## SnSi2Ge3 [P3m1]
SCAN results
remark: doubtful: it includes the strain energy of another functional's geometry
heat of formation: 0.10 eV/atom